Simulation summary

Task: estimate the r2SCAN meta-GGA result for YPt₄GaAl₂ in R-3m.
Answer: mean Bader basin volume (Y) 15.0 Å³, mean Bader basin volume (Pt) 24.6 Å³, mean Bader basin volume (Ga) 9.6 Å³ and mean Bader basin volume (Al) 6.1 Å³

Q: What does r2SCAN meta-GGA give for Ir₄InB₄ in P4₂/n?
A: The mean Bader basin volume (Ir) is 17.6 Å³, the mean Bader basin volume (In) is 17.7 Å³ and the mean Bader basin volume (B) is 7.1 Å³.

Q: What does r2SCAN+U give for ZnVAs₂O₇ in P2₁/c?
A: The mean Bader basin volume (Zn) is 10.3 Å³, the mean Bader basin volume (V) is 7.9 Å³, the mean Bader basin volume (As) is 11.3 Å³ and the mean Bader basin volume (O) is 14.4 Å³.

Q: What does r2SCAN meta-GGA give for Ti₃Si₄ in Cmcm?
A: The mean Bader basin volume (Ti) is 10.4 Å³ and the mean Bader basin volume (Si) is 17.8 Å³.

Task: estimate the r2SCAN+U result for Pu4PI5 in C2/m.
Answer: mean Bader basin volume (Pu) 24.9 Å³, mean Bader basin volume (P) 30.6 Å³ and mean Bader basin volume (I) 46.9 Å³

Q: What does r2SCAN meta-GGA give for Ti₂NbSi in Cmcm?
A: The mean Bader basin volume (Ti) is 12.1 Å³, the mean Bader basin volume (Nb) is 19.9 Å³ and the mean Bader basin volume (Si) is 21.1 Å³.

Task: estimate the r2SCAN meta-GGA result for Ba₂Pd₄In₃Ga in P-4m2.
Answer: mean Bader basin volume (Ba) 26.5 Å³, mean Bader basin volume (Pd) 25.0 Å³, mean Bader basin volume (In) 22.4 Å³ and mean Bader basin volume (Ga) 20.1 Å³

Q: What does r2SCAN+rVV10 give for Y₄BBr₆ in C2/c?
A: The mean Bader basin volume (Y) is 15.8 Å³, the mean Bader basin volume (B) is 26.1 Å³ and the mean Bader basin volume (Br) is 36.0 Å³.

Task: estimate the r2SCAN+rVV10 result for HgSn₃SbP in P2₁/m.
Answer: mean Bader basin volume (Hg) 29.4 Å³, mean Bader basin volume (Sn) 24.7 Å³, mean Bader basin volume (Sb) 33.4 Å³ and mean Bader basin volume (P) 25.2 Å³

Task: estimate the r2SCAN meta-GGA result for ordered Ta₀.₈Nb₀.₂Ir in P4/mmm.
Answer: mean Bader basin volume (Ta) 12.7 Å³, mean Bader basin volume (Nb) 12.9 Å³ and mean Bader basin volume (Ir) 18.9 Å³

Task: estimate the r2SCAN meta-GGA result for Ba₄Sc₃UO₁₂ in Im-3m.
Answer: mean Bader basin volume (Ba) 22.8 Å³, mean Bader basin volume (Sc) 8.3 Å³, mean Bader basin volume (U) 13.3 Å³ and mean Bader basin volume (O) 14.0 Å³

Q: What does r2SCAN+U+rVV10 give for RbTlCoI4 in P21/m?
A: The mean Bader basin volume (Rb) is 29.4 Å³, the mean Bader basin volume (Tl) is 34.4 Å³, the mean Bader basin volume (Co) is 15.2 Å³ and the mean Bader basin volume (I) is 50.6 Å³.

Q: What does r2SCAN meta-GGA give for Sc₂ZrGa₄ in Immm?
A: The mean Bader basin volume (Sc) is 12.6 Å³, the mean Bader basin volume (Zr) is 16.6 Å³ and the mean Bader basin volume (Ga) is 22.6 Å³.

Task: estimate the r2SCAN+rVV10 result for GeAs₂Te₄ in Pnma.
Answer: mean Bader basin volume (Ge) 21.6 Å³, mean Bader basin volume (As) 21.6 Å³ and mean Bader basin volume (Te) 34.9 Å³

Task: estimate the r2SCAN+rVV10 result for C₅H₁₆CdCl₂O₉P₂ in P-1.
Answer: mean Bader basin volume (Cd) 14.5 Å³, mean Bader basin volume (H) 4.9 Å³, mean Bader basin volume (C) 9.1 Å³, mean Bader basin volume (P) 3.4 Å³, mean Bader basin volume (O) 16.6 Å³ and mean Bader basin volume (Cl) 28.5 Å³

Task: estimate the r2SCAN meta-GGA result for Y2Zr in C2/m.
Answer: mean Bader basin volume (Y) 24.1 Å³ and mean Bader basin volume (Zr) 40.5 Å³

Q: What does r2SCAN meta-GGA give for Cr(SH)S in Pnma?
A: The mean Bader basin volume (Cr) is 9.9 Å³, the mean Bader basin volume (H) is 4.5 Å³ and the mean Bader basin volume (S) is 23.1 Å³.

Q: What does r2SCAN meta-GGA give for RbKZnH₄ in Cmcm?
A: The mean Bader basin volume (Rb) is 29.1 Å³, the mean Bader basin volume (K) is 23.4 Å³, the mean Bader basin volume (Zn) is 18.6 Å³ and the mean Bader basin volume (H) is 14.2 Å³.

Q: What does r2SCAN meta-GGA give for La₃Ru₂Ga₇ in Cmmm?
A: The mean Bader basin volume (La) is 24.5 Å³, the mean Bader basin volume (Ru) is 20.8 Å³ and the mean Bader basin volume (Ga) is 20.8 Å³.

Q: What does r2SCAN meta-GGA give for TaVFe2 in P4/mmm?
A: The mean Bader basin volume (Ta) is 15.0 Å³, the mean Bader basin volume (V) is 10.6 Å³ and the mean Bader basin volume (Fe) is 14.2 Å³.

Q: What does r2SCAN meta-GGA give for CaLa₂Ni₉ in R-3m?
A: The mean Bader basin volume (Ca) is 12.2 Å³, the mean Bader basin volume (La) is 19.5 Å³ and the mean Bader basin volume (Ni) is 14.0 Å³.

Q: What does r2SCAN meta-GGA give for ZnRhTeO₆ in P-31c?
A: The mean Bader basin volume (Zn) is 9.2 Å³, the mean Bader basin volume (Rh) is 10.8 Å³, the mean Bader basin volume (Te) is 8.8 Å³ and the mean Bader basin volume (O) is 11.9 Å³.

Task: estimate the r2SCAN+rVV10 result for RbTlGa₂I₄ in P2/m.
Answer: mean Bader basin volume (Rb) 29.0 Å³, mean Bader basin volume (Tl) 34.7 Å³, mean Bader basin volume (Ga) 25.4 Å³ and mean Bader basin volume (I) 50.8 Å³

Q: What does r2SCAN+rVV10 give for Y₃BiSb₂ in P-3m1?
A: The mean Bader basin volume (Y) is 17.0 Å³, the mean Bader basin volume (Bi) is 43.9 Å³ and the mean Bader basin volume (Sb) is 42.7 Å³.

Q: What does r2SCAN meta-GGA give for Ca₂Pt₆BP in Pmmn?
A: The mean Bader basin volume (Ca) is 12.5 Å³, the mean Bader basin volume (Pt) is 21.1 Å³, the mean Bader basin volume (B) is 5.8 Å³ and the mean Bader basin volume (P) is 13.7 Å³.

Q: What does r2SCAN meta-GGA give for HfCu12 in I4/mmm?
A: The mean Bader basin volume (Hf) is 14.5 Å³ and the mean Bader basin volume (Cu) is 12.3 Å³.

Q: What does r2SCAN meta-GGA give for Cu₂PtGa in Pmmn?
A: The mean Bader basin volume (Cu) is 11.2 Å³, the mean Bader basin volume (Pt) is 18.8 Å³ and the mean Bader basin volume (Ga) is 11.4 Å³.

Q: What does r2SCAN+U give for Rb₂Pu₃VO₁₂ in C2/m?
A: The mean Bader basin volume (Rb) is 30.9 Å³, the mean Bader basin volume (Pu) is 14.5 Å³, the mean Bader basin volume (V) is 6.3 Å³ and the mean Bader basin volume (O) is 16.2 Å³.

Task: estimate the r2SCAN+rVV10 result for ordered Ba₀.₅Sr₀.₅Cu in P-6m2.
Answer: mean Bader basin volume (Ba) 40.5 Å³, mean Bader basin volume (Sr) 39.0 Å³ and mean Bader basin volume (Cu) 25.5 Å³

Q: What does r2SCAN meta-GGA give for La₁₂InGe₅ in Immm?
A: The mean Bader basin volume (La) is 30.2 Å³, the mean Bader basin volume (In) is 47.0 Å³ and the mean Bader basin volume (Ge) is 31.4 Å³.

Task: estimate the r2SCAN meta-GGA result for Pd6Ga2P in P-62m.
Answer: mean Bader basin volume (Pd) 15.9 Å³, mean Bader basin volume (Ga) 11.8 Å³ and mean Bader basin volume (P) 12.0 Å³

Q: What does r2SCAN meta-GGA give for La₇VO₇Se₅ in Cmcm?
A: The mean Bader basin volume (La) is 20.1 Å³, the mean Bader basin volume (V) is 10.2 Å³, the mean Bader basin volume (O) is 13.9 Å³ and the mean Bader basin volume (Se) is 33.9 Å³.